Calculated properties

Formula & Symmetry & Case & Method & Remark & top zone-centre optical mode [cm^-1] \\
\hline
AlScLa2Se6 & P4/mmm & - & SevenNet-l3i5+D3(BJ) (machine-learned potential) & without LO-TO splitting & 414 \\
Al2InScO6 & R3 & (11-20) biaxial strain, ε = +2% & MACE-MPA-0 (machine-learned potential) & without LO-TO splitting & 646 \\